Relaxed structures from a DFT study of Ti on Al's site in Al7BN8 (Cm)

They can include metastable forms and reference structures, such as a clean host or a free molecule. Learned potentials proposed many of the starting structures, and made any amorphous part.

A periodic cell (Al41B6N48Ti, charge -1), relaxed in DD-RSH-CAM with forces of up to 0.25 eV/Å left:
96
Lattice="9.7657 0 0.0055 4.8829 -9.1373 0.0027 -0.0177 0 -10.5579" pbc="T T T"
Al 4.869 -9.116 -10.542
Al 4.993 -6.079 -10.537
N 12.869 -6.085 -10.526
N 8.002 -3.055 -10.517
Al 4.876 -3.049 -10.543
Al 9.876 -3.034 -10.522
Al 5.018 -0.015 -10.542
N 5.437 -7.616 -9.62
N 10.316 -7.585 -9.627
Al 12.232 -7.574 -9.631
Ti 7.492 -7.514 -9.553
Al 2.479 -4.596 -9.637
Al 7.398 -4.591 -9.604
N 10.367 -4.573 -9.623
N 5.492 -4.544 -9.628
N 5.497 -1.55 -9.626
Al 7.373 -1.563 -9.63
Al 2.488 -1.485 -9.647
N 10.37 -1.485 -9.628
Al 4.945 -7.597 -7.841
Al 9.813 -7.612 -7.817
N 12.782 -7.473 -7.781
N 3.036 -4.707 -7.793
Al 4.967 -4.57 -7.848
Al 9.799 -4.552 -7.85
N 7.92 -1.604 -7.791
Al 4.948 -1.504 -7.85
Al 9.836 -1.53 -7.843
N 3.034 -1.436 -7.792
N 7.895 -4.305 -7.727
N 7.92 -7.877 -7.616
Al 7.409 -6.08 -7.06
N 10.424 -9.134 -6.974
Al 12.259 -9.121 -6.961
N 5.55 -6.085 -6.994
N 10.585 -6.076 -6.998
B 12.213 -6.082 -6.991
Al 2.494 -3.062 -6.975
N 5.691 -3.022 -6.999
B 7.344 -3.018 -6.986
N 10.422 -3.046 -6.981
N 0.806 -0.011 -6.992
B 2.461 -0.022 -6.951
N 12.748 -6.088 -5.392
N 7.857 -3.008 -5.38
Al 9.748 -9.136 -5.262
Al 4.886 -6.085 -5.283
N 8.005 -6.077 -5.285
Al 9.88 -6.083 -5.252
Al 5.002 -3.035 -5.252
Al 9.751 -3.04 -5.269
N 2.969 -0.044 -5.35
N 12.89 -9.128 -5.232
N 3.123 -3.048 -5.246
Al 0.12 -0.001 -5.247
N 5.492 -7.585 -4.361
Al 7.376 -7.581 -4.396
N 10.376 -7.629 -4.353
Al 12.256 -7.635 -4.356
N 5.487 -4.583 -4.361
Al 7.369 -4.582 -4.402
Al 2.493 -4.539 -4.364
N 10.38 -4.539 -4.352
Al 2.483 -1.571 -4.339
N 5.492 -1.492 -4.344
Al 7.372 -1.479 -4.342
N 10.367 -1.549 -4.337
Al 4.961 -7.616 -2.582
Al 9.834 -7.594 -2.575
N 7.92 -7.49 -2.564
N 7.914 -4.663 -2.581
Al 9.831 -4.571 -2.578
Al 4.953 -4.545 -2.582
Al 4.952 -1.532 -2.569
Al 9.838 -1.503 -2.559
N 12.805 -7.738 -2.509
N 3.035 -4.436 -2.518
N 3.032 -1.666 -2.507
N 7.92 -1.382 -2.494
N 5.69 -6.076 -1.755
B 7.349 -6.056 -1.766
N 5.546 -9.125 -1.707
Al 7.388 -9.129 -1.704
N 10.6 -9.13 -1.737
N 10.431 -6.082 -1.716
Al 12.267 -6.086 -1.695
Al 7.387 -3.052 -1.689
B 2.458 -3.042 -1.707
N 5.545 -3.039 -1.707
N 10.589 -3.04 -1.722
B 7.341 0 -1.713
N 7.874 -6.007 -0.311
N 12.741 -9.133 -0.109
N 2.989 -3.052 -0.117
Al 9.748 -6.053 0.003
N 3.185 -0.049 -0.015

A periodic cell (Al41B6N48Ti, charge -3), relaxed in DD-RSH-CAM:
96
Lattice="9.7657 0 0.0055 4.8829 -9.1373 0.0027 -0.0177 0 -10.5579" pbc="T T T"
N 7.983 -3.071 -10.509
Al 9.857 -3.028 -10.533
Al 4.996 -0.035 -10.549
N 10.312 -7.596 -9.656
Al 12.238 -7.585 -9.71
Al 2.481 -4.598 -9.715
N 10.361 -4.577 -9.654
N 5.441 -7.618 -9.636
Ti 7.49 -7.511 -9.569
N 5.49 -4.555 -9.642
Al 7.393 -4.612 -9.607
N 5.485 -1.563 -9.618
Al 7.363 -1.579 -9.611
Al 2.477 -1.481 -9.627
N 10.357 -1.487 -9.622
Al 4.934 -7.593 -7.859
N 12.775 -7.501 -7.873
N 3.028 -4.69 -7.882
Al 4.954 -4.587 -7.865
Al 9.799 -4.556 -7.875
Al 9.815 -7.625 -7.844
N 7.914 -1.616 -7.772
Al 4.941 -1.515 -7.843
Al 9.83 -1.531 -7.839
N 3.028 -1.435 -7.774
N 7.897 -4.31 -7.731
N 7.922 -7.884 -7.626
Al 7.398 -6.087 -7.056
N 10.554 -6.084 -7.058
B 12.223 -6.088 -7.081
Al 12.264 -9.098 -6.958
N 5.54 -6.091 -6.987
Al 2.498 -3.094 -6.971
N 10.423 -3.054 -6.995
N 5.685 -3.035 -7.005
B 7.353 -3.019 -6.977
N 0.8 -0.011 -6.998
N 5.544 -0.001 -6.989
B 2.471 -0.031 -6.944
N 12.716 -6.093 -5.637
N 7.87 -3.008 -5.385
N 2.984 -0.055 -5.356
Al 9.772 -9.134 -5.261
Al 4.822 -6.092 -5.25
N 8.021 -6.084 -5.293
Al 9.911 -6.09 -5.274
Al 9.774 -3.056 -5.269
Al 4.993 -3.046 -5.254
N 12.887 -9.085 -5.221
N 3.119 -3.105 -5.234
Al 0.112 -0.001 -5.248
N 5.512 -7.605 -4.375
Al 7.384 -7.586 -4.393
N 10.394 -7.63 -4.368
N 5.507 -4.576 -4.379
Al 7.377 -4.591 -4.402
N 10.399 -4.552 -4.367
Al 12.322 -7.492 -4.284
Al 2.558 -4.695 -4.29
Al 2.487 -1.603 -4.344
N 10.366 -1.554 -4.344
N 5.492 -1.502 -4.348
Al 7.377 -1.459 -4.344
Al 4.873 -7.578 -2.611
Al 9.87 -7.61 -2.589
N 7.943 -7.485 -2.564
N 7.938 -4.682 -2.584
Al 4.868 -4.599 -2.613
Al 9.869 -4.57 -2.593
Al 4.936 -1.557 -2.57
Al 9.821 -1.492 -2.562
N 3.022 -1.595 -2.516
N 7.912 -1.464 -2.501
N 12.753 -7.965 -2.414
N 2.985 -4.221 -2.419
Al 12.339 -6.091 -1.914
N 5.723 -6.084 -1.754
B 7.367 -6.06 -1.78
N 5.53 -9.102 -1.722
Al 7.372 -9.096 -1.712
N 10.464 -6.089 -1.749
N 5.53 -3.077 -1.722
Al 7.372 -3.098 -1.697
B 2.461 -2.983 -1.701
N 10.558 -3.006 -1.715
B 7.341 -0.071 -1.706
N 5.687 -0.043 -1.73
N 7.903 -6.01 -0.321
N 12.883 -6.09 -0.066
N 2.983 -3.007 -0.087
N 7.853 -0.054 -0.083
Al 4.878 -9.121 0.001
Al 4.999 -6.087 -0.008
Al 9.782 -6.064 -0.045
Al 4.883 -3.056 0
N 3.162 -0.048 -0.008
